Simulation summary

| Crystal | Space group | Case | Functional | Remark | Result | experiment |
|---|---|---|---|---|---|---|
| FePt | R-3m | - | LDA (VWN) | - | electronic density of states near the Fermi level (within about 0.2 eV) 0.791 states/eV per atom; average Fermi velocity 4.350 10⁵ m/s; spin polarization near the Fermi level -43.18 %; largest single-site spin moment (m<sub>max</sub>) 2.785 μB | FePt (chemically ordered): ordered moment = 2.8 μB (for Fe, neutron diffraction) |
| Cd<sub>2</sub>CoPtN | P4/mmm, tetragonal | - | revTPSS | - | electronic density of states near the Fermi level (within about 0.2 eV) 0.433 states/eV per atom | - |
| CrCu<sub>5</sub>P | P4/mmm, tetragonal | - | OFR2 | not the ground state | electronic density of states near the Fermi level (within about 0.2 eV) 0.513 states/eV per atom; spin polarization near the Fermi level 28.96 %; largest single-site spin moment (m<sub>max</sub>) 3.612 μB | - |
| CrFeH | Pmma | - | PBEsol | - | electronic density of states near the Fermi level (within about 0.2 eV) 0.768 states/eV per atom | - |
| MnFe<sub>2</sub>Pb<sub>3</sub> | Cmmm, orthorhombic | - | LDA | - | electronic density of states near the Fermi level (within about 0.2 eV) 0.870 states/eV per atom; spin polarization near the Fermi level -32.82 %; largest single-site spin moment (m<sub>max</sub>) 2.225 μB | - |
| CoRu<sub>2</sub>Ag | P4/mmm, tetragonal | - | LDA | - | electronic density of states near the Fermi level (within about 0.2 eV) 1.328 states/eV per atom; average Fermi velocity 3.056 10⁵ m/s; spin polarization near the Fermi level -16.26 %; largest single-site spin moment (m<sub>max</sub>) 0.627 μB | - |
| NiPd<sub>2</sub>Fe | P4/mmm, tetragonal | +1% (001) biaxial strain | HSE03 | - | electronic density of states near the Fermi level (within about 0.2 eV) 0.535 states/eV per atom; spin polarization near the Fermi level -60.04 %; largest single-site spin moment (m<sub>max</sub>) 3.692 μB | - |
| Ba<sub>2</sub>Pt<sub>4</sub>CuGe<sub>3</sub> | P-4m2, tetragonal | with the lattice vectors of Ba<sub>2</sub>Au<sub>4</sub>CuGe<sub>3</sub> | WC | - | electronic density of states near the Fermi level (within about 0.2 eV) 0.570 states/eV per atom | - |
| Ag5Sn3 | C2/m | - | HSE03 | - | electronic density of states near the Fermi level (within about 0.2 eV) 0.293 states/eV per atom | - |
| LiCa2RuO6 | I4/m | +1.6% uniaxial strain along [110] | PBEsol+SOC | - | electronic density of states near the Fermi level (within about 0.2 eV) 0.457 states/eV per atom; largest single-site spin moment (m<sub>max</sub>) 0.434 μB; max. abs. orbital moment on a single atom 0.073 μB | - |
| Rh<sub>3</sub>Sn<sub>4</sub> | R-3m, rhombohedral | - | r2SCAN | - | electronic density of states near the Fermi level (within about 0.2 eV) 0.718 states/eV per atom | - |
| PbCdSe2 | P4/mmm | - | r2SCAN | - | electronic density of states near the Fermi level (within about 0.2 eV) 0.132 states/eV per atom | - |
| Ta<sub>2</sub>MoS<sub>5</sub>Se | Cm, monoclinic | +1.5% shear, axes [100] and [010] | r2SCAN+D3(BJ)-ATM+SOC | - | electronic density of states near the Fermi level (within about 0.2 eV) 0.577 states/eV per atom | - |
| SrAu2Ga2 | Fddd | on the lattice of SrRh2Ga2 | PBEsol | - | electronic density of states near the Fermi level (within about 0.2 eV) 0.448 states/eV per atom | - |
| Ge<sub>4</sub>SiC | P3m1, trigonal | -3% (0001) biaxial strain | GFN1-xTB (tight binding) | - | electronic density of states near the Fermi level (within about 0.2 eV) 0.150 states/eV per atom; strain energy E<sub>s</sub> 16.67 meV/atom; average of the two in-plane principal stresses (tension taken as positive) -4.857 GPa | - |
| In3B2NAs4 | Imm2 | - | PBEsol | - | electronic density of states near the Fermi level (within about 0.2 eV) 0.185 states/eV per atom | - |
| Mn<sub>2</sub>Ir<sub>4</sub>TlAl | P4/mmm, tetragonal | - | HSE06 | not the ground state | electronic density of states near the Fermi level (within about 0.2 eV) 0.419 states/eV per atom; spin polarization near the Fermi level 36.92 %; largest single-site spin moment (m<sub>max</sub>) 4.334 μB | - |
| Nb<sub>2</sub>W<sub>3</sub> | R-3m, rhombohedral | - | LDA | - | electronic density of states near the Fermi level (within about 0.2 eV) 0.510 states/eV per atom | - |
| Ru<sub>2</sub>NiAl | Fm-3m, cubic | +0.5% (001) biaxial strain | LDA | - | electronic density of states near the Fermi level (within about 0.2 eV) 1.150 states/eV per atom; average Fermi velocity 2.731 10⁵ m/s | - |
| GeSi7C2 | R3m | -0.5% biaxial strain in the (11-20) plane | r2SCAN | - | electronic density of states near the Fermi level (within about 0.2 eV) 0.068 states/eV per atom; strain energy E<sub>s</sub> 0.729 meV/atom; average of the two in-plane principal stresses (tension taken as positive) -1.378 GPa | - |
| VWZr<sub>2</sub>C<sub>4</sub> | R-3m, rhombohedral | with the lattice vectors of VWTi<sub>2</sub>C<sub>4</sub> | PBEsol | - | electronic density of states near the Fermi level (within about 0.2 eV) 0.326 states/eV per atom | - |
| YIrAl | P-62m | - | LDA | - | electronic density of states near the Fermi level (within about 0.2 eV) 0.658 states/eV per atom | - |
| AgF<sub>3</sub> | C2/m, monoclinic | - | vdW-DF-C09 | doubtful: a missing or small moment may come from starting with too little spin, or none | electronic density of states near the Fermi level (within about 0.2 eV) 0.645 states/eV per atom | - |
| MoNi<sub>7</sub> | Fm-3m, cubic | - | TM | - | electronic density of states near the Fermi level (within about 0.2 eV) 1.165 states/eV per atom; spin polarization near the Fermi level -31.27 %; largest single-site spin moment (m<sub>max</sub>) 0.820 μB | - |